DFT (r2SCAN) gives germanium nitride (Ge3N4) [P31c] (temperature: 300) a phonon thermal conductivity along the c axis at 300 K from r2SCAN Boltzmann transport calculations of 59.21 W/(m K). DFT (r2SCAN) predicts that La1 Mg2 N4 V1 [P3_121] (temperature: 300) has a phonon thermal conductivity along the c axis at 300 K from r2SCAN Boltzmann transport calculations of 3.21 W/(m K).